Within hybrid DFT (HSE06), the H–Sc complex (H_i–Sc_Zr) in baddeleyite (ZrO2) (charge -1, spin 1/2, about C1 symmetry, nucleus: Zr with 7 O at 2.04 to 2.29 Å, 3.39 Å from the atom with the most spin) (remark: hardly checked against measurements for such a metal; this charge is never the stable one; the orbital term is left out, and may be large; the isotropic part lacks core polarization) is found to have an anisotropic component (A∥ − A_iso)/2 of the ⁹¹Zr hyperfine tensor of -1.54 MHz.